DFT results

hexagonal BaAgBi in P63/mmc / HSE06 / magnetic moment: 0.00 Bohr magnetons per atom
tetragonal NaRh4SbAs2 in P4/mmm / r2SCAN / magnetic moment: 0.00 Bohr magnetons per atom